Computed values

crystal & space group & functional & result \\
\hline
C7H4FeN3O2S2 & P-1 & r²SCAN+rVV10 & per-atom electron population of the occupied Fe(3d) states 6.3; mean energy of the filled iron 3d states measured from the valence band edge -2.03 eV; per-atom electron population of the occupied C(2p) states 2.7; mean energy of the filled carbon 2p states measured from the valence band edge -4.94 eV; per-atom electron population of the occupied O(2p) states 3.9; mean energy of the filled oxygen 2p states measured from the valence band edge -6.06 eV \\
tetragonal Sr$_{2}$MgPd$_{3}$Sb$_{4}$ & #115 & r2SCAN & per-atom electron population of the occupied Pd(4d) states 9.4; barycentre of the filled part of the Pd 4d band referenced to the Fermi energy -3.21 eV; per-atom electron population of the occupied Sb(5s) states 1.7; barycentre of the filled part of the Sb 5s band referenced to the Fermi energy -9.60 eV; per-atom electron population of the occupied Sb(5p) states 4.0; barycentre of the filled part of the Sb 5p band referenced to the Fermi energy -3.11 eV \\
tetragonal Cs$_{3}$BeCl$_{5}$ & #140 & r²SCAN+rVV10 & per-atom electron population of the occupied Cs(5p) states 6.0; mean energy of the filled cesium 5p states measured from the valence band edge -6.02 eV; per-atom electron population of the occupied Cl(3p) states 5.6; mean energy of the filled chlorine 3p states measured from the valence band edge -1.13 eV \\
tetragonal BaCa$_{4}$Co$_{2}$N$_{4}$ & #130 & r2SCAN & per-atom electron population of the occupied Ba(5p) states 6.0; mean energy of the filled barium 5p states measured from the valence band edge -13.17 eV; per-atom electron population of the occupied Co(3d) states 7.6; mean energy of the filled cobalt 3d states measured from the valence band edge -1.72 eV; per-atom electron population of the occupied N(2p) states 4.7; mean energy of the filled nitrogen 2p states measured from the valence band edge -2.34 eV \\
HfZr2N3 & P-3m1 & r2SCAN & per-atom electron population of the occupied Hf(5d) states 2.3; barycentre of the filled part of the Hf 5d band referenced to the Fermi energy -4.88 eV; per-atom electron population of the occupied Zr(4d) states 2.5; barycentre of the filled part of the Zr 4d band referenced to the Fermi energy -4.22 eV; per-atom electron population of the occupied N(2p) states 4.1; barycentre of the filled part of the N 2p band referenced to the Fermi energy -5.53 eV \\
monoclinic Li$_{4}$MnSbO$_{6}$ & #5 & r²SCAN+U & per-atom electron population of the occupied O(2p) states 5.2; mean energy of the filled oxygen 2p states measured from the valence band edge -3.64 eV \\
tetragonal Ce$_{4}$FeBi$_{2}$ & #139 & r²SCAN+rVV10 & per-atom electron population of the occupied Bi(6s) states 1.6; barycentre of the filled part of the Bi 6s band referenced to the Fermi energy -10.95 eV; per-atom electron population of the occupied Bi(6p) states 3.7; barycentre of the filled part of the Bi 6p band referenced to the Fermi energy -2.51 eV \\
tetragonal Mn$_{2}$Fe$_{5}$Al & #139 & r2SCAN & per-atom electron population of the occupied Mn(3d) states 5.6; barycentre of the filled part of the Mn 3d band referenced to the Fermi energy -3.28 eV; per-atom electron population of the occupied Fe(3d) states 6.8; barycentre of the filled part of the Fe 3d band referenced to the Fermi energy -2.69 eV; per-atom electron population of the occupied Al(3p) states 2.7; barycentre of the filled part of the Al 3p band referenced to the Fermi energy -3.87 eV \\
orthorhombic LaGaSnGe & #47 & r2SCAN & per-atom electron population of the occupied Ga(4p) states 1.7; barycentre of the filled part of the Ga 4p band referenced to the Fermi energy -2.91 eV; per-atom electron population of the occupied Sn(5s) states 1.4; barycentre of the filled part of the Sn 5s band referenced to the Fermi energy -7.02 eV; per-atom electron population of the occupied Sn(5p) states 2.3; barycentre of the filled part of the Sn 5p band referenced to the Fermi energy -2.76 eV \\
La3MgCo8 & R3m & r2SCAN & per-atom electron population of the occupied La(5d) states 2.8; barycentre of the filled part of the La 5d band referenced to the Fermi energy -2.46 eV; per-atom electron population of the occupied La(4f) states 0.3; barycentre of the filled part of the La 4f band referenced to the Fermi energy -1.58 eV; per-atom electron population of the occupied Co(3d) states 7.8; barycentre of the filled part of the Co 3d band referenced to the Fermi energy -2.24 eV \\
orthorhombic EuAu$_{3}$In$_{3}$ & #59 & r2SCAN & per-atom electron population of the occupied In(5s) states 1.2; barycentre of the filled part of the In 5s band referenced to the Fermi energy -5.66 eV; per-atom electron population of the occupied In(5p) states 2.2; barycentre of the filled part of the In 5p band referenced to the Fermi energy -3.35 eV \\
AgPd6Se8 & R-3 & r2SCAN & per-atom electron population of the occupied Ag(4d) states 9.8; barycentre of the filled part of the Ag 4d band referenced to the Fermi energy -3.93 eV; per-atom electron population of the occupied Pd(4d) states 9.0; barycentre of the filled part of the Pd 4d band referenced to the Fermi energy -3.45 eV; per-atom electron population of the occupied Se(4p) states 4.3; barycentre of the filled part of the Se 4p band referenced to the Fermi energy -3.65 eV \\